Relaxed structures from a DFT study of interstitial Pt at the 90° Shockley partial in Si (Fd-3m)

They can include metastable forms and reference structures, such as a clean host or a free molecule. Learned potentials proposed many of the starting structures, and made any amorphous part.

The defect in the dipole's cell (PtSi576, charge +1), relaxed in r2SCAN:
577
Lattice="18.8433 -18.9121 -0.0004 21.0148 18.9121 -0.0003 0 0 15.3992" pbc="T T T"
Si 16.454 -12.987 0.049
Si 23.083 -12.99 0.046
Si 18.671 -12.202 0.041
Si 25.257 -12.156 0.037
Si 11.924 -9.86 0.034
Si 14.164 -9.054 0
Si 9.707 -5.79 0.048
Si 30.702 5.765 0.032
Si 26.256 9.058 0.002
Si 28.496 9.855 0.033
Si 15.168 12.173 0.033
Si 21.756 12.213 0.04
Si 17.343 13.003 0.043
Si 21.01 -16.151 0.105
Si 16.562 -15.347 0.093
Si 7.477 -6.658 0.053
Si 9.697 -3.374 0.069
Si 31.748 -2.825 0.105
Si 5.07 -2.749 0.111
Si 35.364 2.763 0.113
Si 8.649 2.896 0.13
Si 30.803 3.331 0.082
Si 4.345 3.568 0.104
Si 32.938 6.646 0.051
Si 23.972 12.999 0.05
Si 17.243 15.356 0.102
Si 23.872 15.36 0.095
Si 19.422 16.163 0.103
Si 37.953 -0.39 0.194
Si 2.484 0.403 0.196
Si 4.741 -0.393 0.263
Si 35.701 0.412 0.274
Si 9.091 0.619 0.534
Si 31.216 -0.566 0.572
Si 11.361 0.628 1.423
Si 28.977 -0.682 1.604
Si 15.741 -0.396 1.688
Si 18.003 0.394 1.75
Si 24.659 0.41 1.711
Si 26.353 -5.943 1.846
Si 26.395 -3.611 1.817
Si 13.148 -3.475 1.823
Si 19.899 -3.54 1.826
Si 28.607 -2.962 1.834
Si 15.448 -2.742 1.817
Si 22.135 -2.736 1.817
Si 22.401 -0.384 1.76
Si 18.285 2.744 1.811
Si 24.979 2.759 1.822
Si 11.776 2.91 1.782
Si 13.99 3.597 1.799
Si 20.519 3.551 1.824
Si 14.053 5.936 1.84
Si 15.295 -9.835 1.93
Si 21.941 -9.849 1.918
Si 28.52 -9.793 1.863
Si 17.526 -9.053 1.918
Si 24.136 -9.046 1.908
Si 30.736 -6.778 1.859
Si 17.558 -6.689 1.875
Si 24.151 -6.706 1.868
Si 13.084 -5.855 1.879
Si 19.791 -5.9 1.866
Si 27.277 3.518 1.875
Si 20.631 5.911 1.864
Si 27.334 5.888 1.899
Si 16.258 6.704 1.861
Si 22.863 6.702 1.875
Si 9.687 6.803 1.858
Si 16.281 9.05 1.903
Si 22.9 9.066 1.917
Si 11.904 9.816 1.862
Si 25.131 9.85 1.931
Si 18.478 9.855 1.915
Si 17.698 -16.141 2.027
Si 19.897 -15.351 2.022
Si 13.095 -13.01 1.984
Si 19.784 -12.994 1.973
Si 15.321 -12.204 1.968
Si 21.982 -12.202 1.965
Si 10.816 -9.027 1.959
Si 10.828 -6.622 1.961
Si 32.91 -5.956 1.951
Si 6.321 -5.887 1.983
Si 32.844 -3.615 2.01
Si 6.248 -3.515 2.022
Si 34.987 -2.754 2.034
Si 8.469 -2.65 2.03
Si 5.441 2.768 2.039
Si 34.22 3.536 2.041
Si 7.57 3.662 2.041
Si 7.508 5.994 1.968
Si 29.6 6.623 1.954
Si 29.614 9.03 1.956
Si 18.443 12.211 1.961
Si 25.109 12.22 1.969
Si 20.642 13.004 1.971
Si 20.536 15.361 2.02
Si 22.735 16.153 2.028
Si 1.415 -0.399 2.115
Si 39.023 0.411 2.113
Si 32.013 2.677 2.053
Si 34.613 -0.41 2.203
Si 5.81 0.422 2.21
Si 8.088 -0.313 2.393
Si 32.335 0.335 2.381
Si 12.373 -0.306 3.417
Si 28.005 0.317 3.52
Si 25.724 -0.398 3.619
Si 14.667 0.405 3.589
Si 16.55 -3.538 3.749
Si 18.811 -2.751 3.747
Si 25.41 -2.744 3.734
Si 12.025 -2.648 3.74
Si 19.075 -0.398 3.684
Si 21.327 0.411 3.69
Si 14.996 2.749 3.716
Si 21.606 2.763 3.747
Si 17.219 3.537 3.738
Si 23.867 3.552 3.749
Si 10.773 3.759 3.732
Si 18.637 -9.84 3.849
Si 25.224 -9.827 3.838
Si 27.421 -9.052 3.792
Si 20.851 -9.049 3.838
Si 14.197 -6.666 3.809
Si 20.881 -6.69 3.798
Si 27.421 -6.733 3.776
Si 29.646 -6.071 3.785
Si 16.451 -5.902 3.795
Si 23.094 -5.889 3.788
Si 29.649 -3.773 3.765
Si 23.192 -3.531 3.751
Si 28.408 2.659 3.765
Si 17.325 5.894 3.78
Si 23.969 5.916 3.797
Si 10.779 6.064 3.772
Si 12.998 6.743 3.768
Si 19.538 6.699 3.793
Si 26.219 6.694 3.821
Si 13.001 9.063 3.789
Si 19.573 9.059 3.834
Si 15.196 9.844 3.826
Si 21.787 9.852 3.846
Si 16.457 -12.986 3.9
Si 23.082 -12.993 3.896
Si 18.672 -12.201 3.892
Si 25.256 -12.16 3.888
Si 11.93 -9.847 3.884
Si 14.169 -9.047 3.851
Si 7.477 -6.656 3.902
Si 9.707 -5.788 3.898
Si 9.697 -3.373 3.919
Si 30.741 3.387 3.918
Si 30.72 5.8 3.896
Si 32.951 6.667 3.903
Si 26.253 9.069 3.856
Si 28.497 9.857 3.881
Si 15.164 12.182 3.87
Si 21.757 12.213 3.888
Si 17.342 13.004 3.89
Si 23.973 13 3.899
Si 17.242 15.357 3.947
Si 23.875 15.36 3.943
Si 21.011 -16.152 3.955
Si 16.574 -15.346 3.951
Si 31.768 -2.878 3.96
Si 5.072 -2.748 3.959
Si 37.946 -0.392 4.04
Si 2.49 0.403 4.044
Si 35.383 2.761 3.97
Si 8.648 2.897 3.979
Si 4.345 3.566 3.954
Si 19.421 16.163 3.951
Si 4.745 -0.393 4.112
Si 35.688 0.402 4.104
Si 31.328 -0.599 4.368
Si 9.09 0.619 4.383
Si 29.072 -0.617 5.325
Si 11.359 0.628 5.272
Si 15.742 -0.395 5.539
Si 22.401 -0.383 5.612
Si 18.003 0.396 5.604
Si 24.656 0.41 5.559
Si 11.775 2.91 5.631
Si 13.988 3.598 5.647
Si 28.52 -9.799 5.715
Si 30.742 -6.798 5.718
Si 17.558 -6.69 5.726
Si 24.164 -6.692 5.718
Si 13.085 -5.854 5.729
Si 19.789 -5.9 5.718
Si 26.37 -5.924 5.696
Si 26.432 -3.585 5.661
Si 13.149 -3.473 5.673
Si 19.896 -3.54 5.679
Si 28.649 -2.901 5.655
Si 15.448 -2.741 5.668
Si 22.129 -2.734 5.671
Si 18.283 2.746 5.662
Si 24.972 2.756 5.669
Si 27.275 3.493 5.686
Si 20.518 3.552 5.674
Si 14.052 5.937 5.689
Si 20.629 5.912 5.715
Si 27.337 5.873 5.734
Si 16.258 6.703 5.706
Si 22.861 6.704 5.725
Si 9.686 6.798 5.71
Si 16.283 9.047 5.743
Si 11.906 9.801 5.718
Si 13.093 -13.014 5.833
Si 19.787 -12.991 5.823
Si 15.32 -12.207 5.819
Si 21.986 -12.198 5.815
Si 15.294 -9.836 5.78
Si 21.947 -9.842 5.769
Si 17.525 -9.054 5.768
Si 10.815 -9.023 5.809
Si 24.143 -9.037 5.758
Si 10.828 -6.619 5.811
Si 32.918 -5.981 5.806
Si 6.32 -5.885 5.831
Si 7.507 5.991 5.819
Si 29.596 6.636 5.806
Si 29.61 9.039 5.808
Si 22.898 9.068 5.767
Si 18.479 9.854 5.762
Si 25.128 9.857 5.783
Si 18.445 12.209 5.807
Si 25.107 12.225 5.82
Si 20.643 13.003 5.818
Si 17.708 -16.14 5.88
Si 19.904 -15.348 5.874
Si 32.856 -3.648 5.867
Si 6.247 -3.513 5.872
Si 34.988 -2.758 5.882
Si 8.468 -2.649 5.88
Si 31.966 2.66 5.872
Si 5.441 2.767 5.89
Si 34.188 3.526 5.871
Si 7.57 3.659 5.892
Si 20.54 15.36 5.865
Si 22.738 16.152 5.875
Si 1.419 -0.4 5.96
Si 39.03 0.411 5.953
Si 34.625 -0.41 6.053
Si 5.809 0.42 6.062
Si 8.088 -0.312 6.243
Si 32.343 0.32 6.22
Si 12.371 -0.305 7.267
Si 28.05 0.32 7.294
Si 25.754 -0.391 7.448
Si 14.663 0.407 7.438
Si 19.079 -0.398 7.536
Si 21.333 0.411 7.542
Si 27.423 -9.049 7.642
Si 20.885 -6.687 7.647
Si 27.425 -6.729 7.625
Si 29.646 -6.055 7.627
Si 16.451 -5.901 7.646
Si 23.099 -5.884 7.637
Si 29.652 -3.751 7.6
Si 16.55 -3.538 7.6
Si 23.204 -3.526 7.597
Si 18.81 -2.75 7.599
Si 25.426 -2.735 7.576
Si 12.024 -2.646 7.59
Si 28.398 2.664 7.6
Si 14.994 2.75 7.565
Si 21.607 2.763 7.596
Si 17.214 3.542 7.587
Si 23.868 3.553 7.597
Si 10.774 3.757 7.583
Si 17.321 5.9 7.631
Si 23.969 5.917 7.645
Si 10.779 6.061 7.623
Si 12.998 6.738 7.622
Si 19.536 6.702 7.642
Si 13.003 9.057 7.645
Si 16.459 -12.985 7.749
Si 23.083 -12.991 7.747
Si 18.674 -12.2 7.741
Si 25.257 -12.158 7.738
Si 11.93 -9.846 7.733
Si 18.639 -9.838 7.698
Si 25.226 -9.824 7.688
Si 14.169 -9.046 7.7
Si 20.854 -9.047 7.688
Si 14.197 -6.666 7.659
Si 9.706 -5.787 7.748
Si 30.719 5.803 7.741
Si 26.222 6.686 7.66
Si 32.95 6.668 7.75
Si 19.57 9.061 7.685
Si 26.254 9.065 7.701
Si 15.204 9.823 7.674
Si 21.785 9.853 7.696
Si 28.493 9.866 7.729
Si 15.179 12.152 7.714
Si 21.755 12.214 7.739
Si 17.348 12.998 7.738
Si 21.014 -16.152 7.806
Si 16.564 -15.345 7.793
Si 7.475 -6.65 7.751
Si 9.696 -3.372 7.769
Si 31.782 -2.892 7.807
Si 5.071 -2.749 7.811
Si 35.367 2.761 7.806
Si 8.648 2.895 7.83
Si 30.732 3.387 7.753
Si 4.347 3.567 7.805
Si 23.97 13.001 7.751
Si 17.253 15.352 7.79
Si 23.872 15.361 7.795
Si 19.429 16.161 7.796
Si 37.965 -0.392 7.882
Si 2.485 0.402 7.895
Si 35.717 0.406 7.94
Si 4.742 -0.394 7.963
Si 31.334 -0.612 8.191
Si 9.09 0.618 8.235
Si 29.073 -0.605 9.137
Si 11.359 0.627 9.124
Si 15.737 -0.395 9.387
Si 17.996 0.397 9.449
Si 24.689 0.41 9.401
Si 26.374 -5.917 9.544
Si 26.442 -3.578 9.507
Si 13.146 -3.473 9.523
Si 19.903 -3.537 9.527
Si 28.659 -2.889 9.5
Si 15.445 -2.741 9.517
Si 22.139 -2.731 9.518
Si 22.422 -0.382 9.457
Si 18.279 2.747 9.509
Si 24.972 2.757 9.515
Si 11.776 2.909 9.483
Si 27.27 3.496 9.527
Si 13.99 3.596 9.5
Si 20.512 3.553 9.519
Si 14.053 5.934 9.543
Si 15.295 -9.835 9.63
Si 21.948 -9.841 9.618
Si 28.52 -9.797 9.565
Si 17.527 -9.052 9.618
Si 24.145 -9.034 9.607
Si 30.738 -6.782 9.565
Si 17.56 -6.688 9.575
Si 24.168 -6.688 9.566
Si 32.932 -6.012 9.641
Si 13.084 -5.854 9.579
Si 19.793 -5.898 9.567
Si 20.628 5.913 9.563
Si 27.335 5.874 9.578
Si 29.591 6.646 9.646
Si 16.258 6.705 9.562
Si 22.86 6.705 9.572
Si 9.687 6.799 9.559
Si 16.281 9.05 9.604
Si 22.898 9.068 9.616
Si 11.904 9.813 9.567
Si 18.478 9.855 9.615
Si 25.13 9.85 9.631
Si 17.701 -16.141 9.725
Si 19.9 -15.348 9.721
Si 13.095 -13.012 9.679
Si 19.787 -12.991 9.673
Si 15.321 -12.206 9.667
Si 21.986 -12.197 9.665
Si 10.814 -9.023 9.658
Si 10.827 -6.619 9.661
Si 6.32 -5.887 9.684
Si 32.89 -3.693 9.686
Si 6.247 -3.514 9.723
Si 35.003 -2.764 9.721
Si 8.468 -2.65 9.731
Si 31.965 2.667 9.703
Si 5.442 2.767 9.741
Si 34.188 3.528 9.716
Si 7.571 3.661 9.743
Si 7.508 5.992 9.669
Si 29.607 9.044 9.653
Si 18.442 12.21 9.661
Si 25.107 12.221 9.67
Si 20.641 13.003 9.671
Si 20.535 15.36 9.719
Si 22.734 16.152 9.728
Si 1.415 -0.399 9.815
Si 39.023 0.41 9.809
Si 34.657 -0.413 9.877
Si 5.808 0.42 9.912
Si 32.397 0.329 9.995
Si 8.087 -0.313 10.094
Si 12.372 -0.306 11.118
Si 28.082 0.332 11.136
Si 25.779 -0.39 11.298
Si 14.665 0.405 11.29
Si 16.549 -3.538 11.447
Si 23.21 -3.524 11.445
Si 18.808 -2.751 11.444
Si 25.434 -2.73 11.423
Si 12.024 -2.648 11.441
Si 19.074 -0.398 11.378
Si 21.326 0.41 11.377
Si 14.997 2.748 11.417
Si 28.398 2.674 11.441
Si 21.595 2.762 11.439
Si 17.218 3.54 11.44
Si 23.851 3.553 11.436
Si 10.774 3.758 11.433
Si 18.639 -9.839 11.548
Si 25.227 -9.821 11.537
Si 14.169 -9.046 11.549
Si 20.855 -9.046 11.538
Si 27.424 -9.045 11.491
Si 14.197 -6.666 11.508
Si 20.887 -6.686 11.496
Si 27.429 -6.725 11.473
Si 29.644 -6.035 11.478
Si 16.45 -5.902 11.494
Si 23.103 -5.881 11.486
Si 29.659 -3.727 11.456
Si 17.324 5.897 11.483
Si 23.966 5.915 11.492
Si 10.779 6.063 11.473
Si 12.998 6.742 11.471
Si 19.538 6.7 11.494
Si 26.221 6.679 11.509
Si 13.001 9.063 11.493
Si 19.572 9.06 11.536
Si 15.199 9.839 11.535
Si 21.787 9.852 11.547
Si 16.564 -15.347 11.64
Si 16.456 -12.986 11.599
Si 23.084 -12.99 11.596
Si 18.672 -12.2 11.591
Si 25.257 -12.156 11.587
Si 11.931 -9.846 11.582
Si 7.476 -6.657 11.604
Si 9.706 -5.79 11.599
Si 9.696 -3.374 11.62
Si 31.828 -2.957 11.613
Si 30.728 3.417 11.574
Si 30.716 5.818 11.574
Si 32.951 6.669 11.597
Si 26.254 9.059 11.552
Si 28.494 9.856 11.583
Si 15.168 12.174 11.585
Si 21.755 12.214 11.59
Si 17.343 13.003 11.592
Si 23.971 12.999 11.601
Si 17.241 15.356 11.648
Si 23.872 15.359 11.645
Si 21.01 -16.151 11.655
Si 5.07 -2.749 11.661
Si 37.952 -0.393 11.74
Si 2.485 0.403 11.746
Si 35.368 2.757 11.652
Si 8.649 2.896 11.68
Si 4.345 3.568 11.654
Si 19.421 16.162 11.653
Si 4.741 -0.393 11.813
Si 35.693 0.4 11.8
Si 31.451 -0.683 11.909
Si 9.09 0.618 12.084
Si 29.269 -0.548 12.911
Si 11.359 0.627 12.973
Si 15.742 -0.397 13.238
Si 24.652 0.415 13.214
Si 26.475 -3.548 13.349
Si 22.398 -0.385 13.296
Si 18.003 0.395 13.3
Si 11.776 2.909 13.332
Si 13.99 3.597 13.349
Si 28.521 -9.795 13.414
Si 30.735 -6.778 13.413
Si 17.556 -6.691 13.424
Si 24.179 -6.676 13.415
Si 13.083 -5.857 13.429
Si 19.788 -5.901 13.414
Si 26.389 -5.896 13.391
Si 13.147 -3.476 13.373
Si 19.896 -3.541 13.373
Si 28.692 -2.807 13.358
Si 15.447 -2.743 13.367
Si 22.13 -2.737 13.361
Si 18.284 2.745 13.362
Si 24.944 2.758 13.354
Si 27.234 3.477 13.362
Si 20.52 3.551 13.373
Si 14.053 5.936 13.391
Si 20.631 5.911 13.415
Si 27.328 5.858 13.43
Si 16.258 6.705 13.412
Si 22.863 6.702 13.424
Si 9.687 6.801 13.409
Si 11.904 9.816 13.415
Si 13.088 -13.02 13.53
Si 19.788 -12.989 13.522
Si 15.316 -12.21 13.517
Si 21.987 -12.194 13.514
Si 15.292 -9.838 13.479
Si 21.952 -9.836 13.467
Si 17.524 -9.055 13.467
Si 10.812 -9.031 13.509
Si 24.15 -9.025 13.456
Si 10.826 -6.625 13.511
Si 32.916 -5.971 13.519
Si 6.32 -5.887 13.534
Si 31.963 2.676 13.487
Si 7.508 5.993 13.518
Si 29.588 6.617 13.499
Si 16.281 9.05 13.454
Si 29.608 9.026 13.509
Si 22.899 9.066 13.467
Si 25.131 9.848 13.481
Si 18.478 9.855 13.465
Si 18.442 12.211 13.512
Si 25.108 12.22 13.52
Si 20.641 13.004 13.521
Si 17.699 -16.139 13.575
Si 19.898 -15.347 13.571
Si 32.849 -3.637 13.584
Si 6.247 -3.515 13.573
Si 34.988 -2.758 13.588
Si 8.467 -2.65 13.581
Si 5.441 2.768 13.59
Si 34.197 3.52 13.563
Si 7.57 3.661 13.592
Si 20.535 15.361 13.57
Si 22.734 16.153 13.577
Si 1.413 -0.399 13.664
Si 39.021 0.412 13.66
Si 34.656 -0.408 13.771
Si 32.363 0.307 13.786
Si 5.808 0.421 13.762
Si 8.087 -0.313 13.943
Pt 30.046 1.052 14.571
Si 12.373 -0.306 14.967
Si 25.644 -0.434 15.13
Si 14.666 0.405 15.138
Si 19.079 -0.4 15.231
Si 21.334 0.409 15.234
Si 27.423 -9.042 15.339
Si 20.878 -6.694 15.344
Si 27.424 -6.721 15.322
Si 29.642 -6.035 15.324
Si 16.449 -5.905 15.344
Si 23.091 -5.897 15.334
Si 29.635 -3.725 15.305
Si 16.549 -3.54 15.298
Si 23.186 -3.544 15.29
Si 18.811 -2.752 15.295
Si 25.407 -2.774 15.266
Si 12.025 -2.648 15.29
Si 27.858 0.332 15.267
Si 14.997 2.749 15.266
Si 28.285 2.671 15.315
Si 21.608 2.761 15.296
Si 17.218 3.539 15.289
Si 23.869 3.55 15.3
Si 10.774 3.758 15.282
Si 17.324 5.897 15.332
Si 23.97 5.913 15.345
Si 10.779 6.063 15.322
Si 12.998 6.742 15.319
Si 19.538 6.7 15.343
Si 13.001 9.063 15.34
Si 18.635 -9.842 15.397
Si 25.226 -9.821 15.386
Si 20.85 -9.052 15.386
Si 14.195 -6.671 15.358
Si 26.225 6.677 15.363
Si 19.572 9.06 15.385
Si 15.198 9.838 15.383
Si 21.787 9.852 15.396
